First-principles data

crystal; symmetry; system; functional; result
Sr2Mo3O8; C2/m; -; r2SCAN; N(E) within ~0.4 eV of EF 0.165 states/eV per atom
Ga2In4P5As; P3m1, no. 156; -; GFN1-xTB (tight binding); lowest optical-branch frequency at the BZ center (negative for an imaginary mode) 27.68 cm-1
BiPOS2; P4/nmm, no. 129; -; MACE-MPA-0+D3(BJ) (machine-learned potential); lowest optical-branch frequency at the BZ center (negative for an imaginary mode) -331.4 cm-1
Pt3Cu2; R-3m, no. 166; at 5 GPa; r2SCAN; "lattice parameter a 2.704 Å; lattice parameter c 32.39 Å; calculated density 17.30 g/cm³; ⟨dNN⟩ 2.611 Å; shortest bond length from Cu to its first coordination sphere 2.607 Å; largest Cu–ligand distance in the first coordination shell 2.704 Å"